Computed values

r2SCAN predicts that monoclinic Sr11CaGdBi11Cu12S36 (Pm, #6) (remark: the magnetic order is undecided) has a largest local moment of 6.99 μB, a net magnetization of 0.05 T and a magnetic energy difference ΔE = E_other − E_FM (lowest-energy other order) of 0.0 meV per magnetic atom.

r2SCAN gives LiHf2N3 (C2/m) a volume of 11.3 Å^3/atom.

r2SCAN predicts that the (01-13) surface of TlTiTe2 (P-3m1) has a surface energy σ of 0.26 J/m2.

r2SCAN+rVV10 predicts that HgCdP4 (Pc) has a magnetic moment of 0.00 μB per atom.

PBEsol predicts that monoclinic Lu4InTe3 (P2/c, #13) has a G of 32 GPa and an elastic modulus of 82 GPa.

r2SCAN gives monoclinic lutetium disilicate (C2/m, #12) a ΔH_f of -3.47 eV per atom.

r2SCAN predicts that the (21-31) surface plane of hexagonal Hf3TaWSi3N (P-6c2, #188) has a surface energy σ of 2.46 J/m2.

HSEsol predicts that AuAl31Sn16Te16 (P2) has a calculated E_g of 0.70 eV.

r2SCAN gives AcAsS (P21/m) a ΔH_f of -1.90 eV per atom.

r2SCANh predicts that Cd7AlP16 (P1) has a calculated E_g of 0.86 eV.

G0W0 from r2SCAN (with r2SCAN's spin-orbit coupling added) gives Li11Mg2Ga5Al6O24 (C2/m) a calculated minimum direct band gap (G0W0+SOC) of 8.07 eV.

RPBE predicts that Pd8CuAg5Hg2 (P4/mmm) has an O adsorption energy (RPBE) of 1.63 eV, an E_ads of OH (RPBE) of 0.73 eV and a RPBE adsorption energy of O relative to that of OH of 0.91 eV.